Calculated properties

1. ruthenium aluminide (No. 221), Ir in solid solution, element-rich limits at μi = μi(pure element) or where a vacancy formation energy reaches zero, other compounds neglected: r2SCAN (remark: this method missed its lab check; this route is in doubt) Q (V_Al mechanism, equilibrium, Ru-rich, from the most stable site) 7.13 eV, Al-rich equilibrium activation enthalpy of diffusion via V_Al, with its most stable site as the zero of energy 11.41 eV
2. AlOs (No. 221), Fe in solid solution, element-rich limits at μi = μi(pure element) or where a vacancy formation energy reaches zero, other compounds neglected: PBEsol on r²SCAN geometries (remark: the same calculation in r2SCAN missed its lab check) Q (V_Al mechanism, equilibrium, Os-rich, from the most stable site) 6.58 eV, Al-rich equilibrium activation enthalpy of diffusion via V_Al, with its most stable site as the zero of energy 8.63 eV
3. Al₃Ni₂ (No. 164), Cu in solid solution, element-rich limits at μi = μi(pure element) or where a vacancy formation energy reaches zero, other compounds neglected: PBEsol on r²SCAN geometries (remark: the same calculation in r2SCAN missed its lab check; this route is in doubt) Q (V_Al mechanism, equilibrium, Ni-rich, from the most stable site) 3.13 eV, Al-rich equilibrium activation enthalpy of diffusion via V_Al, with its most stable site as the zero of energy 6.19 eV
4. PtAl2 (Fm-3m), dissolved Cu, rich limits set by the pure elements or spontaneous vacancies, ignoring other compounds: PBEsol on r²SCAN geometries (remark: the same calculation in r2SCAN missed its lab check) Q (V_Al mechanism, equilibrium, Pt-rich, from the most stable site) 2.09 eV, Al-rich equilibrium activation enthalpy of diffusion via V_Al, with its most stable site as the zero of energy 5.36 eV
5. purple gold (No. 225), La in solid solution, element-rich limits at μi = μi(pure element) or where a vacancy formation energy reaches zero, other compounds neglected: RPBE on r²SCAN geometries (remark: the same calculation in r2SCAN missed its lab check; this route is in doubt) Q (V_Al mechanism, equilibrium, Au-rich, from the most stable site) 0.45 eV, Al-rich equilibrium activation enthalpy of diffusion via V_Al, with its most stable site as the zero of energy 1.08 eV
6. RhAl (Pm-3m), dissolved Si, rich limits set by the pure elements or spontaneous vacancies, ignoring other compounds: r2SCAN (remark: this method missed its lab check) Q (V_Al mechanism, equilibrium, Rh-rich, from the most stable site) 1.99 eV, Al-rich equilibrium activation enthalpy of diffusion via V_Al, with its most stable site as the zero of energy 3.78 eV
7. nickel monoaluminide (No. 221), Cr in solid solution, element-rich limits at μi = μi(pure element) or where a vacancy formation energy reaches zero, other compounds neglected: PBEsol on r²SCAN geometries (remark: the same calculation in r2SCAN missed its lab check) Q (V_Al mechanism, equilibrium, Ni-rich, from the most stable site) 3.23 eV, Al-rich equilibrium activation enthalpy of diffusion via V_Al, with its most stable site as the zero of energy 5.26 eV
8. copper dialuminide (No. 140), Re in solid solution, element-rich limits at μi = μi(pure element) or where a vacancy formation energy reaches zero, other compounds neglected: optB86b-vdW on r²SCAN geometries (remark: the same calculation in r2SCAN missed its lab check) Q (V_Al mechanism, equilibrium, Cu-rich, from the most stable site) 2.54 eV, Al-rich equilibrium activation enthalpy of diffusion via V_Al, with its most stable site as the zero of energy 3.50 eV